Calculated properties

Ge2S5TeZr (Cm); r²SCAN+SOC (remark: doubtful: it includes the strain energy of another functional's geometry); energy of mixing ΔE_mix (reference states: Ge3S5Te and Zr3S5Te, both in space group P31m) 45.46 meV atom⁻¹